First-principles data

CrFe4Rh [F-43m] by r2SCAN meta-GGA (remark: doubtful) → wavenumber of the lowest-lying optical phonon at the Brillouin zone centre (negative if imaginary) 134.2 cm^-1
MoBr<sub>4</sub> [C2/m], -0.8% axial strain in the [001] direction by rVV10 → volume 27.5 Å³ per atom
Ca2NCl [R-3m], +1.5% shear strain between [1-100] and [11-20] by HSE06@PBE → computed E<sub>g</sub> 3.63 eV
Mg<sub>2</sub>YSbO<sub>6</sub> [R3] by LAK → E<sub>form</sub> -2.85 eV atom⁻¹
Ta<sub>6</sub>W<sub>5</sub>Ru [Immm] by HISS → volume 16.5 Å³ per atom
TlCuO<sub>2</sub> [P6<sub>3</sub>/mmc] by r2SCAN meta-GGA (remark: doubtful: the average over energy may be far from the value at the Fermi level itself, and can even change the other way) → D(E) averaged from about 0.2 eV below to about 0.2 eV above E<sub>F</sub> 0.494 states/eV per atom
MgLaAgPb<sub>2</sub> [I-4m2] by DFT-LDA → D(E) averaged from about 0.2 eV below to about 0.2 eV above E<sub>F</sub> 0.585 states/eV per atom
Cu2CaGeTe4 [I-42m] by HSE06 hybrid DFT → computed E<sub>g</sub> 1.36 eV
Hg2CdTe3 [P-3m1], on the lattice of Hg2ZnTe3 by r2SCAN meta-GGA → D(E) averaged from about 0.2 eV below to about 0.2 eV above E<sub>F</sub> 0.474 states/eV per atom
CsRbBrI [P4/mmm], -3% axial strain in the [100] direction by PET-OMAD-S (machine-learned potential) → strain-induced change in total energy 1.247 meV atom⁻¹, σ (uniaxial, tension positive) -0.250 GPa
Ti<sub>3</sub>SiB [Cmcm] by r2SCAN meta-GGA → volume 14.2 Å³ per atom
Cs<sub>2</sub>Sc<sub>2</sub>Bi<sub>2</sub>S [I4/mmm] by rVV10 → wavenumber of the lowest-lying optical phonon at the Brillouin zone centre (negative if imaginary) 42.27 cm^-1
C<sub>8</sub>H<sub>12</sub>S<sub>4</sub> [P-1] by r2SCAN+D3(BJ) → m<sub>h</sub>* (harmonic average over directions) 2.006 m_0
Pb<sub>2</sub>SiGe<sub>2</sub> [Cm] by PET-OMAD-S (machine-learned potential) → compression modulus 45 GPa
Zn<sub>2</sub>CuGaSe<sub>4</sub> [Fmm2] by DFT (PBEsol) → volume 22.0 Å³ per atom
Cr3WTi2C6 [C2/m], -1.5% uniaxial strain along [010] by r2SCAN meta-GGA → computed E<sub>g</sub> 0.00 eV